Calculated properties

According to r2SCAN, Sc3Pt7Si4 (space group C2/m) has a net magnetic moment μ of 0.0 μB per atom.
According to r2SCAN, La$_2$WO$_6$ (space group I4$_1$/acd) has a net magnetic moment μ of 0.0 μB per atom.
According to r2SCAN, Sr$_{23}$O$_{22}$(O$_2$)$_2$ (space group P4mm) (remark: the magnetic order is undecided) has a net magnetic moment μ of 0.0 μB per atom.
According to r2SCANh, PbTi$_2$O$_5$ (space group Pmmn) has a net magnetic moment μ of 0.0 μB per atom.
According to r2SCAN+rVV10, Pb$_2$Sc$_7$N$_6$ (space group P6$_3$/mmc) (remark: the magnetic order is undecided) has a net magnetic moment μ of 0.0 μB per atom.
At the HSE06 level, Li$_4$TeO$_5$ (space group P-1) shows a net magnetic moment μ of 0.0 μB per atom.
According to r2SCAN, Ag3CuRh2O6 (space group C2/m) has a net magnetic moment μ of 0.0 μB per atom.
According to r2SCAN+rVV10, Sc$_3$Pt$_5$Bi$_4$ (space group P-43m) has a net magnetic moment μ of 0.1 μB per atom.
According to r2SCAN, Sc2Ti3Si4 (space group P41212) (remark: the magnetic order is undecided) has a net magnetic moment μ of 0.0 μB per atom.
At the r2SCANh level, RbSr$_2$GdSn$_{12}$O$_{16}$ (space group P3) (remark: the magnetic order is undecided) shows a net magnetic moment μ of 0.2 μB per atom.
According to r2SCAN+rVV10, Zn$_9$Se$_8$Cl$_2$ (space group P4$_2$/nmc) has a net magnetic moment μ of 0.0 μB per atom.
According to r2SCAN, TiO2 (space group Cm) has a net magnetic moment μ of 0.0 μB per atom.
According to r2SCAN+U+rVV10, CuTcO4 (space group Pna21) has a net magnetic moment μ of 0.0 μB per atom.
At the r2SCAN+rVV10 level, Sc$_2$HfSe$_5$ (space group C2/m) shows a net magnetic moment μ of 0.0 μB per atom.
According to r2SCAN, Ta2W2C3 (space group I4/mmm) has a net magnetic moment μ of 0.0 μB per atom.
At the r2SCAN level, YNiGa$_2$ (space group Cmcm) shows a net magnetic moment μ of 0.0 μB per atom.
At the r2SCAN level, Cu$_6$PtO$_8$ (space group P2/m) (remark: the magnetic order is undecided) shows a net magnetic moment μ of 0.0 μB per atom.
According to r2SCAN, BaAg35 (space group P-6m2) has a net magnetic moment μ of 0.0 μB per atom.
At the r2SCAN level, YNiSn (space group Pnma) shows a net magnetic moment μ of 0.0 μB per atom.
According to r2SCAN, MnP-type RhSi has a net magnetic moment μ of 0.0 μB per atom.
At the r2SCAN level, Sc4Ag3Ga (space group P4/mmm) shows a net magnetic moment μ of 0.0 μB per atom.
At the r2SCAN level, Ca$_{12}$CuMg$_5$Ir$_6$O$_{36}$ (space group P-1) (remark: the magnetic order is undecided) shows a net magnetic moment μ of 0.1 μB per atom.
According to r2SCAN, NaTaN2 (space group I-42d) has a net magnetic moment μ of 0.0 μB per atom.
According to r2SCAN, TiSi$_2$O$_6$ (space group P-1) has a net magnetic moment μ of 0.0 μB per atom.
According to r2SCAN, Ti$_2$Ir$_2$PtZn (space group Cmmm) has a net magnetic moment μ of 0.0 μB per atom.
At the r2SCAN level, IrPdSi (space group F-43m) shows a net magnetic moment μ of 0.0 μB per atom.
At the r2SCAN+rVV10 level, LiZn4AlSi6S6 (space group Cmc21) shows a net magnetic moment μ of 0.0 μB per atom.
According to r2SCAN+U, CaLa$_2$Co$_2$Si$_3$O$_{12}$ (space group I4$_1$/acd) (remark: the magnetic order is undecided) has a net magnetic moment μ of 0.0 μB per atom.
According to r2SCAN, LuGe$_7$Te$_2$ (space group P-3m1) has a net magnetic moment μ of 0.0 μB per atom.
At the r2SCAN level, Hf$_6$Ge$_4$Si$_4$SbTe (space group Pmm2) shows a net magnetic moment μ of 0.0 μB per atom.
At the r2SCAN+rVV10 level, Rb$_2$NaInAs$_2$ (space group Ibam) shows a net magnetic moment μ of 0.0 μB per atom.
According to r2SCAN, TlGdSe2 (space group P63/mmc) has a net magnetic moment μ of 0.0 μB per atom.